Simulation summary

Compound; Symmetry; Method; Compression modulus [GPa]
NaTiF5; No. 14; r2SCAN+rVV10; 30